DFT results

1. pristine Ru(0001), bis(ethylcyclopentadienyl)ruthenium adsorbed on a full inhibitor layer of butylphosphonic acid (bound by BuPO3H2 → PC4H10O3* + ½ H2; 5.7 per nm²), simulation cell cross-section 1.57 nm²: r²SCAN+rVV10 (remark: not checked against measurements; the reference layer relaxed to a lower form) molecular adsorption energy (negative if bound) -0.67 eV
2. pristine Pt(111), trimethoxy(propyl)silane adsorbed, simulation cell cross-section 1.07 nm²: rev-vdW-DF2//r²SCAN+rVV10 (remark: this method missed its lab check on desorption; its electronic state is in doubt) molecular adsorption energy (negative if bound) -1.08 eV
3. m-ZrO2(-111) hydroxylated with 4.5 bridging OH nm⁻², MoO2Cl2 adsorbed on a full inhibitor layer of butanethiol (bound by BuSH + OH* → C4H9S* + H2O; 3.0 per nm²), less one molecule per cell,, simulation cell cross-section 1.33 nm²: ωB97M-V//r²SCAN+rVV10 (remark: not checked against measurements) molecular adsorption energy (negative if bound) -2.54 eV
4. pristine W(110), (cyclopentadienyl)tris(dimethylamido)hafnium adsorbed on a full inhibitor layer of hexafluoroacetylacetone (enol) (bound by Hhfac → C5HO2F6* + ½ H2; 2.0 per nm²), less one molecule per cell,, simulation cell cross-section 1.48 nm²: r²SCAN+rVV10 (remark: not checked against measurements) molecular adsorption energy (negative if bound) -2.76 eV
5. pristine Mo(110), bis(cyclopentadienyl)dihydridomolybdenum adsorbed on a full inhibitor layer of butanethiol (bound by BuSH → C4H9S* + ½ H2; 5.9 per nm²), less one molecule per cell,, simulation cell cross-section 1.54 nm²: rev-vdW-DF2//r²SCAN+rVV10 (remark: not checked against measurements) molecular adsorption energy (negative if bound) -0.48 eV
6. amorphous SiO2 with 4.1 OH per nm², tricarbonyl(2,3-dimethylbutadiene)ruthenium adsorbed on a full inhibitor layer of trimethoxy(propyl)silane (bound by Si(nPr)(OMe)3 + H* → SiC5H13O2* + CH4O; 2.8 per nm²), 1.45 nm² cell: optB88-vdW//r²SCAN+rVV10 (remark: not checked against measurements; one patch of a glass that a learned potential made; the slab has a lower form) molecular adsorption energy (negative if bound) -0.78 eV
7. clean TiN(100), WF6 adsorbed on a full inhibitor layer of acetylacetone (enol) (bound by Hacac → C5H7O2* + ½ H2; 3.4 per nm²), simulation cell cross-section 1.78 nm²: r²SCAN+rVV10 (remark: not checked against measurements; its electronic state is in doubt; the adsorbed precursor is ionized, so this holds only at about one per cell) molecular adsorption energy (negative if bound) -1.30 eV
8. NH2/NH-terminated amorphous Si3N4 (4.3 NH2/nm², 4.3 NH/nm²), Mo(CO)6 adsorbed on a full inhibitor layer of methanesulfonic acid (bound by MeSO3H + NH2* → CH3SO3* + NH3; 3.4 per nm²), simulation cell cross-section 1.16 nm²: r²SCAN+rVV10 (remark: not checked against measurements; one patch of a glass that a learned potential made; the slab has a lower form) molecular adsorption energy (negative if bound) -0.67 eV
9. amorphous HfO2 with 6.7 OH/nm², H2O adsorbed on a full inhibitor layer of benzenethiol (bound by PhSH + OH* → C6H5S* + H2O; 4.2 per nm²), simulation cell cross-section 1.19 nm²: r²SCAN+rVV10 (remark: this method missed its lab check on layers' densities and losses; one patch of a glass that a learned potential made) molecular adsorption energy (negative if bound) -1.12 eV
10. bare Cu(111), tetrakis(dimethylamido)titanium adsorbed, 0.88 nm² cell: optB88-vdW//r²SCAN+rVV10 (remark: not checked against measurements; crowded by its periodic images) molecular adsorption energy (negative if bound) -1.19 eV
11. bare TiSi2(001) in the C54 phase, tetrakis(dimethylamido)hafnium adsorbed on a full inhibitor layer of bis(dimethylamino)dimethylsilane (bound by SiMe2(NMe2)2 → SiC4H12N* + C2H6N*; 1.3 per nm²), less one molecule per cell,, simulation cell cross-section 1.57 nm²: optB88-vdW//r²SCAN+rVV10 (remark: not checked against measurements; includes a rearrangement of the surface; the slab has a lower form) molecular adsorption energy (negative if bound) -3.16 eV
12. amorphous Ta2O5 with 4.7 OH/nm², bis(ethylcyclopentadienyl)ruthenium adsorbed on a full inhibitor layer of ethanol (bound by EtOH + OH* → C2H5O* + H2O; 4.7 per nm²), less one molecule per cell,, simulation cell cross-section 1.27 nm²: rev-vdW-DF2//r²SCAN+rVV10 (remark: not checked against measurements; one patch of a glass that a learned potential made; the slab has a lower form) molecular adsorption energy (negative if bound) -0.71 eV
13. amorphous Al2O3 with 7.2 OH/nm², butanoic acid adsorbed, simulation cell cross-section 1.11 nm²: HSE06-D3(BJ)//r²SCAN+rVV10 (remark: not checked against measurements; one patch of a glass that a learned potential made; the slab has a lower form) molecular adsorption energy (negative if bound) -1.50 eV
14. θ-TaN(0001), with a full layer of NH in the places of the next N, H2 adsorbed, simulation cell cross-section 0.89 nm²: RPBE//r²SCAN+rVV10 (remark: not checked against measurements; its electronic state is in doubt) molecular adsorption energy (negative if bound) 0.04 eV
15. amorphous TiO2 with 4.1 OH/nm², tricarbonyl(trimethylenemethane)ruthenium adsorbed on a full inhibitor layer of aniline (bound by aniline + OH* → C6H6N* + H2O; 2.7 per nm²), simulation cell cross-section 1.46 nm²: optB88-vdW//r²SCAN+rVV10 (remark: not checked against measurements; one patch of a glass that a learned potential made) molecular adsorption energy (negative if bound) -1.09 eV